Computed values

Within DFT-LDA, a slab model of the (0001) surface of Ga2Mg (about 10 Å thick) is found to have an electron work function of 4.56 eV.
The (001) surface of MgRh2Si (space group Cmcm) (7.0 Å film) was studied in GGA-PBEsol, where its electron work function equals 4.15 eV.
A slab model of the (010) surface of Zn3Au2Y3 (about 10 Å thick (on the ordered crystal's own axes), with Gd for the outermost Y) was studied in r2SCAN meta-GGA, where its electron work function equals 3.13 eV.
Within r2SCAN meta-GGA, a (010)-oriented Rh6Mg5Si surface (space group Cmmm, #65) (6.4 Å film) is found to have an electron work function of 4.20 eV.
A slab model of the (10-10) surface of CaSr4Ba7 (about 12 Å thick (on the ordered crystal's own axes)) was studied in WC, where its electron work function equals 0.85 eV.
The (0001) surface of Pt7Au2 (space group P-31m) (20.6 Å film) was studied in r2SCAN meta-GGA, where its electron work function equals 5.79 eV.
a (100)-oriented PdNbTa surface (space group P4/nmm, #129) (4.9 Å film) was studied in r2SCAN meta-GGA, where its electron work function equals 3.91 eV.
a (10-10)-oriented Sn2Ga3PtY3 surface (space group P-62m, #189) (6.3 Å film) was studied in SG4 (remark: doubtful), where its electron work function equals 3.36 eV.
a (110)-oriented RuMn4Hf5 surface (space group P4/mmm, #123) (6.7 Å film) was studied in GGA-PBEsol, where its electron work function equals 4.43 eV.
Within HISS, the (100) surface of CaMgIn (space group P4/nmm) (4.4 Å film) is found to have an electron work function of 3.33 eV.
Within rev-vdW-DF2, a (110) film of HfTi2Se (about 10 Å thick (on the ordered crystal's own axes)) is found to have an electron work function of 3.58 eV.
Within GGA-PBEsol, a (10-10)-oriented Ti2WO6 surface (space group P-31m, #162) (4.3 Å film) (remark: doubtful) is found to have an electron work function of 3.29 eV.
Within HSE06 hybrid DFT, a slab model of the (010) surface of NiSc2As (about 9 Å thick (on the ordered crystal's own axes)) (remark: doubtful: the cells may be in different spin or electronic states, so their differences needn't come from the stated change) is found to have an electron work function of 3.95 eV.
Within HSEsol, a slab model of the (110) surface of Cu2RhMg3 (about 9 Å thick, with In for the outermost Mg) is found to have an electron work function of 4.53 eV.
a (001)-oriented Nb3Ti2N5 surface (space group C2/m, #12) (19.4 Å film) was studied in r2SCAN meta-GGA, where its electron work function equals 3.16 eV.
Within HISS, the (110) surface of WCrB2 (space group I41md) (5.3 Å film) is found to have an electron work function of 4.82 eV.